Compound	System	Theory	Density of states within about 0.4 eV of the Fermi level [states/eV per atom]
α-Ti3C2Si	Pd_Si defect, 1 in every 8 substituted	SCAN+rVV10	0.327